Computed values

[r2SCAN] ordered Cd0.2Zn0.8Se0.8S0.2 (Imm2): percentage change in lattice constant a for a volume change of 1% = 0.35, Δb/b (%) per 1% ΔV/V = 0.34, axial strain ε_c (%) at a volume strain of 1% = 0.32